DFT results

r²SCAN predicts that Ti6NbMo2Ni3 (space group Cmmm) has a volumetric mass density of 6.987 g/cm^3, a mean nearest-neighbour distance of 2.650 Å, a lattice parameter a of 4.411 Å, a b of 13.24 Å, a c-axis lattice parameter of 6.089 Å and a mean separation ⟨d⟩ between niobium and its 14 closest neighbors of 2.876 Å.

r²SCAN gives Ga<sub>2</sub>SiSe (space group I-42d) (-0.5% (100) biaxial strain) (remark: without LO-TO splitting) a top zone-centre optical mode of 413 cm^-1.

r²SCAN+rVV10 predicts that lithium thallium sulfide (LiTlS) (space group P4/nmm) has a κ<sub>l</sub>,avg (300 K) of 1.134 W m⁻¹ K⁻¹, a lattice thermal conductivity perpendicular to the c axis at room temperature of 1.495 W m⁻¹ K⁻¹, a lattice thermal conductivity κ<sub>L</sub> along c at room temperature of 0.413 W m⁻¹ K⁻¹ and a lattice thermal conductivity (κ<sub>xx</sub> + κ<sub>yy</sub> + κ<sub>zz</sub>)/3 at room temperature with one isotope per element of 1.168 W m⁻¹ K⁻¹.

GGA-PBEsol predicts that intermetallic Ta<sub>2</sub>AgAl (space group I4/mmm) has a lowest q = 0 optical phonon frequency ν<sub>opt</sub> (minus sign if imaginary) of 116.4 cm^-1, a phonon-limited basal-plane resistivity at room temperature of 11.33 uOhm cm, a phonon-limited electrical resistivity ρ<sub>c</sub> at room temperature of 34.98 uOhm cm, an electron-phonon mass enhancement parameter λ of 0.359 and an electronic mean free path ℓ at room temperature of 8.178 nm.

HISS predicts that platinum palladium silicide (PtPdSi<sub>4</sub>) (space group P4/mmm) (under an applied pressure of 10 GPa) has a calculated electronic band gap of 0.0 eV.

rVV10 predicts that lead magnesium sulfide (PbMgS<sub>2</sub>) (space group C2/m) (remark: doubtful: it relaxed to a cell whose proportions differ from the given one's by over 8%) has a ΔE<sub>f</sub> of -1.1 eV/atom.

PET-MAD-S 1.6 (machine-learned potential) predicts that intermetallic Mg<sub>2</sub>PtAg (space group P4/mmm) has a K<sub>0</sub> of 79 GPa.

r²SCAN+D3(BJ) gives SeS<sub>2</sub> (space group C2) a lattice parameter a of 7.733 Å, a b of 4.321 Å, a c-axis lattice parameter of 4.604 Å, a volumetric mass density of 3.089 g/cm^3, a mean nearest-neighbour distance of 2.116 Å and a mean separation ⟨d⟩ between selenium and its 2 closest neighbors of 2.236 Å.

GGA-PBEsol predicts that Zn<sub>3</sub>Se<sub>2</sub>O (space group Cmc2<sub>1</sub>) has a K<sub>0</sub> of 84 GPa.

HSE gives ScGe<sub>2</sub>SbSe<sub>5</sub> (space group P3m1) a density of states within about 0.2 eV of the Fermi energy of 0.106 states/eV per atom.

DFT-LDA gives intermetallic LaAgZnGa<sub>2</sub> (space group I-4m2) a calculated electronic band gap of 0.0 eV.

r²SCAN+D3(BJ) predicts that Li2H4O2BrI (space group Pmm2) has a direction-averaged hole mass m<sub>h</sub> (harmonic mean) of 0.786 m0.

r²SCAN gives ordered Cd<sub>0.2</sub>Zn<sub>0.8</sub>S<sub>0.6</sub>Se<sub>0.4</sub> (space group R3m) (in the unit cell of MgZn<sub>4</sub>S<sub>3</sub>Se<sub>2</sub>) a calculated electronic band gap of 1.8 eV.

MACE-MPA-0 (machine-learned potential) gives SrZn3Ga (space group I4mm) a ΔE<sub>f</sub> of -0.3 eV/atom.

r²SCAN predicts that Li<sub>2</sub>Ca<sub>2</sub>SeTeF<sub>2</sub> (space group P4mm) has a total (electronic + ionic) dielectric constant of 12.

GGA-PBEsol gives sodium lithium hafnium oxide (Na<sub>2</sub>Li<sub>2</sub>HfO<sub>4</sub>) (space group C2/m) (remark: without LO-TO splitting) a top zone-centre optical mode of 628 cm^-1.